{"compound": "gas-phase dissociative ionization e⁻ + Hf(NEtMe)4 → Hf(NEtMe)3⁺ (rearranged) + NEtMe + 2 e⁻", "method": "r²SCAN-D4//ωB97X-D3(BJ)", "remark": "not checked against measurements", "thermochemical threshold energy at 0 K [eV]": 8.63}
{"compound": "a shorted capacitor of polar (Pca21) Hf0.5Zr0.5O2 (001) between W(110) electrodes", "system": "8 cation planes thick, ordered alloy, bcc W strained to fit the film, abrupt single-domain model, polarization counted from cubic fluorite, with 1 O added for each outermost cation at its top interface, polarized away from the top interface, at the interface that the polarization points toward", "method": "r²SCAN+rVV10", "remark": "not checked against measurements", "areal density of contacts from the film's O to the electrode's W [per nm²]": 8.8, "shortest length of contacts from the film's O to the electrode's W [Å]": 2.01, "mean length of contacts from the film's O to the electrode's W [Å]": 2.08, "areal density of contacts from the film's Zr to the electrode's W [per nm²]": 15.1, "shortest length of contacts from the film's Zr to the electrode's W [Å]": 2.83, "mean length of contacts from the film's Zr to the electrode's W [Å]": 3.27}
{"compound": "ruthenium metal (Ru)", "space_group": "P63/mmc", "system": "(0001)[1-100] shear loading, all other σij = 0", "method": "RPBE", "true shear stress (at 1.4% shear strain) [GPa]": 2.50, "true shear stress (at 3.5% shear strain) [GPa]": 6.15, "true shear stress (at 7% shear strain) [GPa]": 11.6, "true shear stress (at 10.5% shear strain) [GPa]": 15.0, "true shear stress (at 12.2% shear strain) [GPa]": 15.8, "true shear stress (at 14% shear strain) [GPa]": 15.4}
{"compound": "amorphous SiOC (9 at.% C, no H, modeled as Si42C10O64)", "system": "one NH3 molecule, energetically preferred site in one glass model, centered 2.19 Å from the nearest atom of the unperturbed network, closest approach N–Si at 1.98 Å", "method": "r²SCAN+rVV10", "remark": "not checked against measurements; the glass is a bond-switching model; for the intact gas, which may also react with the glass", "solution energy (from the free gas, negative if bound) [eV]": -0.88, "zero-point correction to the solution energy [eV]": 0.16}
{"compound": "one V atom on free-standing graphene with a divacancy whose 4 rim atoms each carry one H", "system": "where it lands, in a periodic sheet of 74 atoms", "method": "r²SCAN+rVV10", "work function (on the atom's side) [eV]": 4.15}
{"compound": "gas-phase reaction SiCl(NH2)3 → SiCl(NH2)2 + NH2", "method": "CCSD(T)//PBE0-D3(BJ)", "remark": "not checked against measurements", "bond dissociation enthalpy at 298 K [kJ/mol]": 466.8}
{"compound": "an O vacancy near the interface of amorphous SiO2 on amorphous InGaZnO4 (model 2)", "system": "1.8 Å into the amorphous SiO2 from interface 1, total charge 0, reaction: Si-Si + NH3 → Si-NH2 + H-Si", "method": "r2SCAN meta-GGA", "remark": "one path at one site in one model; may include a change elsewhere in the stack; not checked against measurements", "reaction energy (final less initial state) [eV]": -2.13}
{"compound": "adlayer of RhCp on Rh(111)", "system": "1.57 nm² of surface per periodic cell", "method": "optB88-vdW//rev-vdW-DF2", "remark": "not checked against measurements", "mean formation energy per adsorbate (0.6 per nm², against Rh(s), CH4(g) and H2(g)) [eV]": 4.99, "mean formation energy per adsorbate (1.9 per nm², against Rh(s), CH4(g) and H2(g)) [eV]": 4.94, "mean formation energy per adsorbate (2.5 per nm², against Rh(s), CH4(g) and H2(g)) [eV]": 4.95, "mean formation energy per adsorbate (3.2 per nm², against Rh(s), CH4(g) and H2(g)) [eV]": 5.04, "mean formation energy per adsorbate (3.8 per nm², against Rh(s), CH4(g) and H2(g)) [eV]": 5.08, "mean formation energy per adsorbate (4.5 per nm², against Rh(s), CH4(g) and H2(g)) [eV]": 5.16}
{"compound": "4H-SiC", "space_group": "P63mc", "system": "N on C's site next to interstitial O, 4H polytype, charge 0, spin 1/2, on the quasi-cubic site of C, about Cs symmetry, nucleus: C with 4 Si at 1.88 to 1.91 Å, 3.51 Å from the atom with the most spin, mean of 2 alike", "method": "HSE06 hybrid DFT", "remark": "this charge is never the stable one", "isotropic ¹³C hyperfine coupling a [MHz]": 18.1, "axial ¹³C hyperfine coupling b (A∥ = a + 2b) [MHz]": 0.26, "net spin on the atom (in its Voronoi cell) [electrons]": 0.004, "net s spin on the atom (in its PAW sphere) [electrons]": 0.003}
{"compound": "SrNi2Ge2", "space_group": "I4/mmm", "system": "r²SCAN geometry", "method": "HSE06 hybrid DFT", "ballistic conductance per area (across the (001) plane) [×10¹⁵ S/m²]": 0.539, "ballistic conductance per area (across the (100) plane) [×10¹⁵ S/m²]": 0.770, "ballistic conductance per area (across the (110) plane) [×10¹⁵ S/m²]": 0.731, "ballistic conductance per area (across the (101) plane) [×10¹⁵ S/m²]": 0.772, "ballistic conductance per area (across the (111) plane) [×10¹⁵ S/m²]": 0.734}
{"compound": "unsupported monoclinic θ-Al2O3(100) film (C2/m, 6 cation layers)", "system": "indexed with a = 11.8 Å, b = 2.9 Å, c = 5.6 Å, (2×1) slab, each surface with 1 adsorbed H2O per 33 Å²", "method": "r²SCAN on r²SCAN+rVV10 geometries", "remark": "the same calculation in r2SCAN+rVV10 missed its lab check", "surface energy (mean of both faces, relative to the crystal and free H2O at 0 K) [J/m2]": 0.46, "energy change from the bare film (per H2O taken up, negative if favorable) [eV]": -0.694}
{"compound": "decomposition SiCl3I* → SiCl2I* + Cl* over Si-terminated PtSi(011), indexed with b < a < c", "method": "harmonic transition-state theory on r²SCAN+rVV10//rev-vdW-DF2", "remark": "the same calculation in rev-vdW-DF2 missed its lab check on barriers; further bonds break past the saddle", "log10 of the forward rate constant in s⁻¹ (200 °C)": 8.3, "log10 of the forward rate constant in s⁻¹ (300 °C)": 9.1, "log10 of the forward rate constant in s⁻¹ (400 °C)": 9.7, "log10 of the backward rate constant in s⁻¹ (300 °C, per site at unit coverages)": -6.5, "log10 of the reaction probability per collision from the gas (300 °C)": -3.3}
{"compound": "otherwise H-covered Si(110)", "system": "reaction H2O(g) → OH* + H* (dissociative adsorption) at two bonded surface atoms (bare Si and bare Si), 1.25 nm² cell", "method": "HSE06-D3(BJ)//r²SCAN+rVV10", "remark": "not checked against measurements", "adsorption energy before reaction (negative if bound) [eV]": -0.89, "reaction energy (from the separated reactants to the product) [eV]": -2.73}
{"compound": "wurtzite AlN", "space_group": "P63mc", "system": "Y on Al's site next to a vacancy of Al, net spin 1 μB at charge -2 and 0 μB at charge -3, in a metastable form at charge -3", "method": "HSE06 hybrid DFT", "remark": "the carrier changes its orbital on the way; such barriers missed their lab check, and real ones can be far lower", "classical capture barrier from the configuration-coordinate curves (electron capture at charge -2) [eV]": 1.62, "Marcus capture barrier (electron capture at charge -2) [eV]": 0.71, "Marcus capture barrier (hole capture at charge -3) [eV]": 0.89}
{"compound": "amorphous MoO3 with 4.1 OH/nm² (model of the native oxide on Mo)", "system": "reaction O-H* + Ru(dmbd)(CO)3 → O-Ru(CO)3(dmbd·H)* (Ru(dmbd)(CO)3 = tricarbonyl(2,3-dimethylbutadiene)ruthenium), surface cell area 1.46 nm², p = 10 Pa", "method": "transition-state theory on r²SCAN+rVV10", "remark": "this method missed its lab check on sticking probabilities; a lower path may exist; a structure isn't fully relaxed; an electron probably moves on adsorption; one patch of a glass that a learned potential made; the path was followed in a higher electronic state", "Arrhenius activation energy of the reaction from the adsorbed state (250 °C) [eV]": 0.67, "log10 of the prefactor of the reaction from the adsorbed state in s⁻¹ (250 °C)": 13.5, "log10 of the rate constant of the reaction from the adsorbed state in s⁻¹ (250 °C)": 7.1, "log10 of the forward rate per site in s⁻¹, ignoring the reverse reaction (250 °C)": 0.9}
{"compound": "F-covered amorphous HfO2 (6.7 F atoms/nm²)", "system": "reaction HfCl2* + F* + SiCl4(g) → HfCl3* + SiFCl3(g) at a top Hf atom (originally bonded to 5 F and 1 O), simulation cell with a 1.19 nm² cross-section parallel to the surface", "method": "HSE06-D3(BJ)//r²SCAN+rVV10", "remark": "not checked against measurements; a state may be metastable; one patch of a glass that a learned potential made; the surface is metastable, as it has a lower form", "reaction energy of the ligand's uptake [eV]": -0.32}
{"compound": "HCOOH* → COOH* + H* on Mo(111)", "method": "r²SCAN+rVV10//rev-vdW-DF2", "remark": "not checked against measurements", "reaction energy (each species adsorbed separately) [eV]": -0.42}
{"compound": "platinum dialuminide (PtAl2)", "space_group": "Fm-3m", "system": "carbon in an interstitial position (C_i), P_CH4 = P_H2 = 1 bar, solid solution only, compounds not considered", "method": "r2SCAN meta-GGA", "remark": "not checked against measurements; a lower, broken-up form of the interstitial isn't counted", "log10 of the solubility in C atoms per host atom (100 °C)": -44.1, "log10 of the solubility in C atoms per host atom (400 °C)": -22.0, "log10 of the solubility in C atoms per host atom (800 °C)": -11.5}
{"compound": "reaction AsF2⁺(g) → AsF⁺(g) + F(g)", "method": "ωB97M-V//ωB97X-D3(BJ)", "remark": "not checked against measurements", "dissociation energy at 0 K [eV]": 4.79}
{"compound": "gaseous W(C5H15N2Si)(NtBu)2Br (C5H15N2Si has SMILES CN(C)[N-][Si](C)(C)C)", "system": "from the crystal with space group P21/c, 4 formula units per primitive cell, an ordered model of a disordered crystal", "method": "rev-vdW-DF2", "dipole moment [D]": 4.06, "mean W-Br bond length [Å]": 2.499, "mean W-N bond length [Å]": 1.954}
{"compound": "gaseous SiMe2(NH2)⁺", "system": "singlet, cation of: amidodimethylsilicon", "method": "ωB97X-D3(BJ)", "zero-point energy [eV]": 2.757}
{"compound": "methylated amorphous SiO2 (a model of SiOCH), with 2.8 Si-CH3 and 1.4 OH per nm²", "system": "reaction O-H* + AlCl3 → O-AlCl2* + HCl, 1.45 nm² cell", "method": "r²SCAN+rVV10", "remark": "one patch of a glass that a learned potential made; the slab may have a lower form", "H-Cl distance at the transition state (a bond that the reaction forms) [Å]": 1.36, "Al-O distance at the transition state (a bond that the reaction forms) [Å]": 1.73, "O-H distance at the transition state (a bond that the reaction breaks) [Å]": 1.62, "Al-Cl distance at the transition state (a bond that the reaction breaks) [Å]": 2.43, "lower bound on the transition state's imaginary frequency [cm-1]": 209, "zero-point correction to the transition-state energy (relative to the separated reactants) [eV]": -0.08}
{"compound": "zincblende ZnS(110) surface with one H2S adsorbed per surface Zn atom and 1/3 of the molecules dissociated to SH + H", "system": "band of the torsion of SH bonded to Zn (mixed with the torsion of SH2 bonded to Zn; the lower in wavenumber of 2 such; one mode per cell), cell covering 1.2 square nanometres", "method": "rev-vdW-DF2", "remark": "not checked against measurements", "infrared intensity (per cell, field normal to the surface) [km/mol]": 0.0}
{"compound": "amorphous Ga2O3", "system": "O atom (bonded to 3 Ga; 2.89 Å from the defect) at interstitial H (charge -1; as H on metal; nearest metals Ga at 1.7 Å, Ga at 1.8 Å, Ga at 2.6 Å, Ga at 3.2 Å and Ga at 3.4 Å)", "method": "LAK on r²SCAN geometries", "remark": "such values missed their lab check; a learned potential made the glass; usually not the lowest form at this charge", "quadrupole coupling C_Q of ¹⁷O [MHz]": 4.95}
{"compound": "zinc-blende gallium(III) arsenide", "space_group": "F-43m", "system": "tin atom occupying a gallium lattice site (Sn_Ga), N_defect = 1e20 cm^-3, charge state +1, free-carrier scattering omitted", "method": "r²SCAN + T-matrix and Boltzmann transport", "remark": "this method missed its lab check on dopants that give free carriers; the defect's scattering is probably a little low", "mean phonon-defect scattering rate (0.5 THz) [ns⁻¹]": 0.0070, "mean phonon-defect scattering rate (1 THz) [ns⁻¹]": 0.16, "mean phonon-defect scattering rate (1.5 THz) [ns⁻¹]": 1.8, "mean phonon-defect scattering rate (2 THz) [ns⁻¹]": 21, "mean phonon-defect scattering rate (3 THz) [ns⁻¹]": 13, "mean phonon-defect scattering rate (4 THz) [ns⁻¹]": 3.0}
{"compound": "1T-HfSe2 monolayer, free-standing, with adjacent upper-face and lower-face Se vacancies at minimum separation and one V atom", "system": "at its adsorption site", "method": "r²SCAN+rVV10", "remark": "this method missed its lab check", "distance from the sheet's mid-plane [Å]": 1.78}
{"compound": "interstitially incorporated Mo in amorphous SiO2", "system": "electron chemical potential at midgap", "method": "r²SCAN+rVV10 on r²SCAN geometries", "remark": "not checked against measurements; a learned potential made the glass", "most stable charge state [e]": 1}
{"compound": "polar orthorhombic (Pca21) Hf0.5Zr0.5O2 with Gd on 6.25% of the cation sites and compensating vacancies on 1.56% of the O sites", "system": "zero stress, one Hf15Zr15Gd2O63 special quasirandom structure (SQS)", "method": "r²SCAN+rVV10", "effective coordination number of O": 3.4, "mean bond length of O [Å]": 2.141}
{"compound": "dissociative electron attachment to gas-phase GeCl(OH)2 producing GeCl(OH)⁻ and OH", "method": "ωB97M-V//ωB97X-D3(BJ)", "remark": "not checked against measurements", "thermochemical threshold energy at 0 K [eV]": 1.26}
{"compound": "a shorted capacitor of polar (Pca21) Hf0.5Zr0.5O2 (111) between Ru(0001) electrodes", "system": "6 cation planes thick, ordered alloy, hcp Ru strained to fit the film, abrupt single-domain model, polarization counted from cubic fluorite, with Ta in place of all the outermost cations and 1/2 O added for each outermost cation at its top interface, polarized toward the top interface, planes counted from the interface that the polarization points away from", "method": "r²SCAN+rVV10", "remark": "not checked against measurements; the film became distorted at an interface", "out-of-plane polar cation-anion offset in cation plane 1 [Å]": 0.12, "out-of-plane polar cation-anion offset in cation plane 2 [Å]": 0.15, "out-of-plane polar cation-anion offset in cation plane 3 [Å]": 0.14, "out-of-plane polar cation-anion offset in cation plane 4 [Å]": 0.14, "out-of-plane polar cation-anion offset in cation plane 5 [Å]": 0.12, "out-of-plane polar cation-anion offset in cation plane 6 [Å]": 0.30}
{"compound": "β-phase Si3N4 (0001) surface with areal densities of 6.0 NH2/nm² and 6.0 NH/nm²", "system": "band of the bend of NH bonded to two Si (mixed with the antisymmetric Si-N stretch of NH bonded to two Si; the higher in wavenumber of 2 such; one mode per cell) at the reacting site after the step N-H* + MoF6 → N-MoF5* + HF, cell covering 1.5 square nanometres", "method": "DFT (PBEsol)", "remark": "not checked against measurements; the product may have lower forms", "infrared intensity (per cell, field normal to the surface) [km/mol]": 13}
{"compound": "isolated neutral Kr–Ba atom pair", "system": "head-on impact, CM-frame energies, lowest electronic state obtained", "method": "scalar-relativistic ωB97M-V", "remark": "not checked against measurements", "distance of closest approach (at 1000 eV) [Å]": 0.697, "distance of closest approach (at 3000 eV) [Å]": 0.4903}